Simulation summary

antipolar orthorhombic (Pbca) HfO2 with Lu on 6.25% of the cation sites and compensating vacancies on 1.56% of the O sites, clamped to the polar phase's (111) plane at 0% biaxial strain, in its own lowest orientation, one quasi-random Hf30Lu2O63 cell by r²SCAN+rVV10 => CN_eff(Lu) 6.4, mean bond length around Lu 2.215 angstrom, CN_eff(Hf) 6.8, mean bond length around Hf 2.132 angstrom, CN_eff(O) 3.4, mean bond length around O 2.134 angstrom